Computed values

Crystal & Space group & Theory & net spin moment [Bohr magnetons per atom] \\
\hline
Ti2WB5 & Cmcm & r2SCAN & 0.00 \\
ScTe3 & P21/m & vdW-DF-cx & 0.00 \\
orthorhombic Mg4Zn3O7 & Cmmm, No. 65 & r2SCAN & 0.00 \\
monoclinic lanthanum orthotantalate & P2/c, No. 13 & HSE06 & 0.00 \\